First-principles data

[r2SCAN+rVV10] phosphosilicate glass with one P to eight Si (modelled as Si32P4O74), reaction P-O + NH3 → P-NH2 + H-O of one molecule with one P-O bond, at one 1.56 Å bond picked as typical, with the attacked P bonded to 4 O, and the leaving O to 1 P and 1 Si at an angle of 143° to the bond, with the molecule beside it, before it reacts (remark: the glass is a bond-switching model; other bonds change too): Bader charge of the attacked P = 3.77 e, Bader charge of the leaving O = -1.60 e, Bader charge of the molecule's N = -1.32 e, Bader charge of the transferred H = 0.46 e
[r2SCAN+rVV10] borophosphosilicate glass (Si28B6P4O75, B:P:Si = 3:2:14), reaction P-O + NH3 → P-NH2 + H-O of one molecule with one P-O bond, at one 1.58 Å bond picked as typical, with the attacked P bonded to 4 O, and the leaving O to 1 B and 1 P at an angle of 140° to the bond, with the molecule beside it, before it reacts (remark: the glass is a bond-switching model; other bonds change too): Bader charge of the attacked P = 3.76 e, Bader charge of the leaving O = -1.57 e, Bader charge of the molecule's N = -1.41 e, Bader charge of the transferred H = 0.42 e